Calculated properties

compound  space group  theory  remark  result  experiment
RbLaSeTe  R3m  DFT (LDA)  -  formation energy from the elements -1.62 eV per atom  -
post-aragonite SrCO3  -  MS-PBEl  -  formation energy from the elements -2.14 eV per atom  SrCO3 (Pnma): formation enthalpy = -1220.1 kJ/mol, or -2.5291 eV/atom (298 K)
Au6TaNbS8  P-4m2  DFT-PBEsol  -  formation energy from the elements -0.36 eV per atom  -
Ni7Ge  Fm-3m  DFT (LDA)  -  electronic density of states near the Fermi level (within about 0.2 eV) 1.382 states/eV per atom; spin polarisation in the vicinity of the Fermi level -51.25 %; highest spin magnetic moment among all atomic sites 0.457 μB  -
Hg4MgZnSe4Te2  C222  DFT (r2SCAN)  -  formation energy from the elements -0.51 eV per atom  -
Mg2ZnBN3  P63/mmc  DFT (r2SCAN)  -  a-axis lattice constant 3.444 angstrom; unit-cell edge length c 16.48 angstrom; crystal density 3.272 g cm⁻³; mean NN distance 1.740 angstrom  -
RbKCd2P2  P-3m1  DFT-PBEsol  -  formation energy from the elements -0.33 eV per atom  -
Na3H2F  P-3m1  PBEsol+D3(BJ)  doubtful: it includes the strain energy of another functional's geometry  formation energy from the elements -1.11 eV per atom  -
Ta3Nb2Bi  Cmmm  WC  -  volume per atom 18.8 Å³ per atom  -
IrNi7  Fm-3m  PET-OMat-S (machine-learned potential)  -  G_Hill 96.20 GPa; isotropic Young's modulus in the Voigt–Reuss–Hill (VRH) scheme 250.2 GPa; c11 288.6 GPa; c12 169.1 GPa; c44 132.3 GPa; Poisson's ratio (Voigt–Reuss–Hill average) 0.300  -
Bi3SbSe3Te3  R3m  optPBE-vdW  -  volume per atom 32.8 Å³ per atom  -
Nb3CON  Imm2  optPBE-vdW  -  volume per atom 11.9 Å³ per atom  -
Sr4AsP11  P1  r2SCAN+D4+SOC  -  formation energy from the elements -0.73 eV per atom  -
CoPt3  C2/m  DFT (r2SCAN)  without LO-TO splitting  highest optical phonon frequency at Γ 211 cm-1  -
Mg3Au2Ag  P4/mmm  r2SCAN+rVV10  -  electronic density of states near the Fermi level (within about 0.2 eV) 0.270 states/eV per atom  -
Rb2Li2CaZnSe4  C222  MACE-MPA-0+D3(BJ) (machine-learned potential)  -  compression modulus 23 GPa  -